LAK on r²SCAN geometries run on a-InGaZnO (In:Ga:Zn = 2:1:1), Ga atom (bonded to 4 O; 2.65 Å from the defect) at interstitial H (charge +1; as a hydroxyl; nearest metals In at 2.5 Å, Ga at 2.7 Å, In at 2.7 Å, In at 2.8 Å and In at 3.1 Å) (remark: such values missed their lab check; a learned potential made the glass) finished: quadrupole coupling C_Q of ⁷¹Ga = -18.3 MHz
r²SCAN on HSE06 geometries run on alpha-quartz silica, Oᵢ–Oᵢ, charge +1, spin 1/2, about C2 symmetry, nucleus: O with 2 Si at 1.64 Å, 2.08 Å from the atom with the most spin, mean of 2 alike finished: net spin on the atom (in its Voronoi cell) = -0.021 electrons
r²SCAN+rVV10//rev-vdW-DF2 run on the reaction Mo(CH2CHCHCH2)3(g) + 2 H2(g) → Mo(s) + CH2CHCHCH2(g) + 4 C2H4(g) (remark: this method missed its lab check, putting depositions too far uphill) finished: electronic reaction energy = 0.34 eV, reaction free energy with each gas at 1 bar (200 °C) = -1.69 eV, reaction free energy with each gas at 1 bar (300 °C) = -2.14 eV, reaction free energy with each gas at 1 bar (400 °C) = -2.57 eV
r2SCAN run on cubic InP (indium phosphide) (F4̄3m), under [110] uniaxial compressive stress finished: distance between the In-P neighbours that the load stretches most (at 10% compressive strain) = 2.540 Å, distance between the In-P neighbours that the load stretches most (at 12% compressive strain) = 2.535 Å
ωB97X-D3(BJ) run on gaseous Ir(O)H, name: hydridooxoiridium finished: zero-point energy = 0.242 eV
scalar-relativistic CCSD(T) run on isolated system of one neutral silicon atom and one neutral chlorine atom, lowest-energy state found, with respect to the isolated atoms (remark: not checked against measurements) finished: interaction energy (0.125 Å apart) = 11902.9 eV, interaction energy (0.15 Å apart) = 8699.1 eV, interaction energy (0.2 Å apart) = 5035.1 eV, interaction energy (0.25 Å apart) = 3164.7 eV, interaction energy (0.3 Å apart) = 2140.7 eV, interaction energy (0.35 Å apart) = 1546.1 eV
r2SCAN run on C at the Ir(111)‖3C-SiC(111) coincidence interface, SiC being Si-terminated, 1 solute per 0.77 nm², 4:3 surface unit cell match, twist angle 30°, SiC strain 1.9% and 1.9% (remark: not checked against measurements; an idealized interface, with no sites tried inside the SiC) finished: segregation energy from an interstitial site in bulk Ir (negative if bound) (most stable site) = -0.90 eV
optB86b-vdW on r²SCAN geometries run on TaC (Fm-3m), Mo migration by the vacancy mechanism, on Ta's site, paired with a vacancy of Ta (remark: the same calculation in r2SCAN missed its lab check; a lower path may be missing) finished: activation energy of diffusion at a fixed vacancy concentration = 4.99 eV
r²SCAN with HSE06 band edges run on α-silicon nitride, Rh_Si defect, 6c Wyckoff site, 4 N neighbors, mean distance 1.74 Å (remark: such peaks were too low in GaN) finished: emission peak if radiative (electron capture at charge 0) = 2.56 eV
optB88-vdW//rev-vdW-DF2 run on the reaction CH3CH(CH3)NCCHNC(CH)CH3* → CH3CH(CH3)NCCHNC(C)CH3* + H* on Al/Co-terminated CoAl(110) (remark: the same calculation in rev-vdW-DF2 missed its lab check; the program warned about an electronic state) finished: activation barrier from the adsorbed reactant = 0.76 eV
r²SCAN on HSE06 geometries run on silicon-I, Cu_Si defect, charge 0, spin 1/2, about Cs symmetry, nucleus: Si with 4 Si at 2.36 to 2.37 Å, 4.46 Å from the atom with the most spin, mean of 2 alike (remark: not the lowest state that a search found; not HSE06's ground state; may be spin-contaminated; sensitive to the k-mesh) finished: net spin on the atom (in its Voronoi cell) = 0.026 electrons
r²SCAN+rVV10 run on t-phase (P42/nmc) HfO₂ with Al dopants on 6.25% of cation sites and both compensating (1.56%) and uncompensated (1.56%) vacancies on the O sublattice, relaxed lattice parameters and positions (zero stress), one Hf₃₀Al₂O₆₂ SQS, no configurational averaging (remark: this method missed its lab check; the tetragonal cell is distorted, and is tetragonal only on average) finished: energy relative to the polar Pca21 phase = 31.2 meV per formula unit
ωB97M-V/C-PCM//B3LYP-D4 run on hydrolysis of Si(NH₂)(OH)₂-OSiH₃ (a SiON cluster model) at the Si-O bond by liquid water, associative pathway in pure water, 3 extra explicit H2O (remark: this method missed its lab check; probably overstates the barrier, as another protonated group would leave first) finished: Gibbs energy barrier at 25 °C (largest rise from the reactants or any minimum reached first) = 70.6 kJ/mol, log10 of the Eyring rate per bond in s⁻¹ (25 °C, in pure water) = 0.4
LAK on r²SCAN geometries run on amorphous InGaO_x (In/Ga = 1/2), O atom (bonded to 2 In and 2 Ga; 2.43 Å from the defect) at an O vacancy (charge +2; the missing O was bonded to 1 In and 2 Ga; nearest metals In at 1.9 Å, Ga at 2.0 Å, Ga at 2.1 Å, In at 3.3 Å and In at 3.4 Å) (remark: such values missed their lab check; a learned potential made the glass; includes a lasting rearrangement of the glass) finished: quadrupole coupling C_Q of ¹⁷O = -1.42 MHz
ωB97M-V//ωB97X-D3(BJ) run on gas-phase dissociation ZrF4(NCMe)⁻ → ZrF4⁻ + MeCN, NCMe: acetonitrile (remark: not checked against measurements) finished: dissociation energy at 0 K = 0.85 eV
r²SCAN+rVV10 run on AlMe3 adsorbed on fluorinated bixbyite Y2O3(111), with 9.3 F per nm², coverage 0.52 per nm², intact (remark: one of several forms of this termination) finished: net Bader charge on the adsorbate = 0.04 e, vacuum level shift on adsorption = 0.38 eV
r²SCAN + Landauer transport run on Al-terminated θ-CuAl2(110) / CsCl-type RhAl(110) junction, sequence from the lowest layer up, 5:8 near-coincidence of surface cells, strains within 0.4%, 22° rotation between one crystal's close-packed rows and the next's (remark: this method missed its lab check on sharp joins of pure metals; an idealized interface) finished: specific resistance = 2.72 fΩ m², mean electron reflection probability (incident from the lower CuAl2) = 75.2 %, mean electron reflection probability (incident from the upper RhAl) = 45.4 %, Landauer conductance per area = 0.2216 ×10¹⁵ S/m²
HSE06 run on a regular Si-Si bond with added NH near the interface of Si4O5N2 on Si(001), 1.0 Å into the Si from interface 1 (remark: one site in one model; a lower structure may be missing; not checked against measurements) finished: passivation reaction energy (negative if exothermic) exchanging atoms with N2 molecules and H2 molecules (Fermi level at mid-gap of Si) = -1.77 eV, passivation reaction energy (negative if exothermic) from NH3, releasing H2 (Fermi level at mid-gap of Si) = -0.66 eV
HSE06-D3(BJ)//r²SCAN+rVV10 run on F-covered monoclinic ZrO₂(1̄11), 18.0 F atoms/nm², etch step *ZrF5 + *O + HF(g) + H2O(g) → *ZrF5-F + *O-H + H2O(g) (HF splitting its H-F bond over ZrF5 and O, with H2O as the proton's relay), 1.33 nm² surface cell (remark: not checked against measurements; a barrierless path may exist; a higher saddle may lie on the way; other bonds change too; the product is barely a minimum; the product isn't quite the equation's; the saddle covers only a later part of the step; the saddle covers only part of the step; the saddle may be that of another motion; the surface is metastable, as it has a lower form) finished: reverse barrier (from the adsorbed products) = 0.01 eV
r²SCAN+rVV10 run on H/ML-MoS₂ at 2.9 H per nm², 1.40 nm² surface cell finished: mean Bader charge before the modification (surface S bonded to 1 H of the added atoms) = -0.66 e, mean Bader charge after the modification (surface S bonded to 1 H of the added atoms) = -0.33 e, mean length of the intact back bonds to Mo before the modification (surface S bonded to 1 H of the added atoms) = 2.403 Å, mean length of the intact back bonds to Mo after the modification (surface S bonded to 1 H of the added atoms) = 2.673 Å
ωB97M-V//ωB97X-D3(BJ) run on SiHBr⁺ + H dissociation pathway of isolated SiH₂Br⁺ (remark: not checked against measurements) finished: dissociation energy at 0 K = 3.70 eV
PBE0-D3(BJ)//ωB97X-D3(BJ) run on the gas-phase oxidative addition RuH2(PF3)3 + H2 → RuH4(PF3)3 (remark: the same calculation in ωB97M-V missed its lab check on transition metals' reaction enthalpies; a species has a lower, rearranged form) finished: reaction enthalpy at 298 K = -62.4 kJ/mol
LC-ωPBE-D3(BJ)/SMD//B3LYP-D4 run on In–O bond cleavage in In(OH)₂(H₂O)-OIn(OH)₂(H₂O) (a cluster model of In₂O₃) by H₂PO₄⁻ in aqueous solution, 3 additional explicit water molecules, 1 M etchant, alternative to the lowest pathway found, incoming group binds to the metal first (remark: this method missed its lab check; rough, as a constrained structure stands in for a saddle; the metal has fewer neighbors than in many solids, so may react far more easily than its film; the metal may hold too few waters; ωB97M-V's barriers on metals are below measured ones; forms with a further bridge, which can be much lower, were left out) finished: Gibbs energy barrier at 25 °C (largest rise from the reactants or any minimum reached first) = 46.4 kJ/mol
r2SCAN run on bcc Mo(001) / Ru-terminated CsCl-type RuAl(001) junction, layers bottom-up, max. strain 2.8%, close-packed directions parallel (remark: an idealized interface) finished: net Bader charge per area of the lower Mo = 4.6 e/nm², net Bader charge per area of the upper RuAl = -4.6 e/nm²
r²SCAN+rVV10 run on w-Al₀.₇₅Sc₀.₂₅N:Lu with Lu at 2.08% of cation sites, relaxed lattice parameters and positions (zero stress), one Al₃₅Sc₁₂LuN₄₈ SQS, no configurational averaging finished: mean Bader charge of Al = 2.49 e, mean Bader charge of Sc = 1.88 e, mean Bader charge of Lu = 1.91 e, mean Bader charge of N = -2.33 e
LDA run on rutile TiO2 with 2 La for Ti and 1 O vacancy in 8 formula units, lowest arrangement found, (101) film clamped to the lattice of MoO2, space group P1, the ideal rutile cell's axes (remark: the same calculation in r2SCAN+rVV10 missed its lab check; the rutile cell is probably only metastable; the rutile cell is partly reconstructed; for one orientation of the dopants; r2SCAN+rVV10 missed a lab check of how strain shifts anatase's soft mode; undoped rutile TiO2 comes out much too soft) finished: soft-mode frequency along a = 162 cm-1, soft-mode frequency along b = 105 cm-1, soft-mode frequency along c = 153 cm-1, soft-mode share of the ionic permittivity along a = 0.15, soft-mode share of the ionic permittivity along b = 0.11, soft-mode share of the ionic permittivity along c = 0.07
HSE06 on r²SCAN geometries run on amorphous InGaZnO4 of low density (5.53 g/cm³), In atom (bonded to 5 O at 2.06 to 2.26 Å), defect-free, quenched sample 1 (remark: such values missed their lab check, which had only other elements; a learned potential made the glass) finished: quadrupole coupling C_Q of ¹¹⁵In = -160 MHz
PBE0-D3(BJ) run on gaseous GaMe2(NEtMe) finished: dipole moment = 0.09 D, HOMO energy = -5.98 eV, calculated HOMO-LUMO gap = 5.65 eV, zero-point energy = 477.7 kJ/mol, standard entropy at 298 K = 449 J/(mol K), harmonic wavenumber of the strongest infrared band = 2974 cm-1
rev-vdW-DF2 run on Cl(ads) on the Rh (100) facet, Cl coverage 1.7 atoms/nm², lowest-energy site finished: largest displacement of a host atom = 0.05 Å, strain energy of the host lattice = 0.07 eV
PBEsol ΔSCF on r²SCAN+rVV10 geometries run on monoclinic HfO₂(1̄11) hydroxylated to 2.3 bridged and 2.3 terminal OH groups/nm², surface Hf atom (bonded to 6 O, and to O of the adsorbate; 1.8 Å below the adsorbate-free surface's top heavy atom; one of 2 alike) beside reacted MeSO3H (split into CH3O3S (on Hf) and H (on O)), adsorption density 0.76 nm⁻² (remark: its lab check passed, but had no case like this; its calibration, in a metal, may not carry over; other products may be lower; less sure for a transition metal in a compound) finished: core-level Hf 4f7/2 binding energy (from the vacuum level of the adsorbate-free surface, calibrated to one measured line) = 21.10 eV
PBEsol on rescaled r²SCAN geometries run on cubic Cu (copper) (Fm3̄m), free-standing (111) nanofilm (thickness 1.86 nm), slab of 9 atomic layers, ordered F adlayer (9 atoms/nm²) on the top surface (remark: not checked against measurements) finished: adsorption energy per F atom (against ½ F2, negative if bound, without zero-point energy) = -2.68 eV
r2SCAN run on substitutional Cu on the Ir site at the Σ3 (111)[11̄0] symmetric tilt grain boundary of CsCl-type IrAl, substitutional at the most open Ir site, one solute per 0.62 nm² (remark: not checked against measurements) finished: segregation energy from a substitutional site in bulk IrAl (negative if bound) = -0.51 eV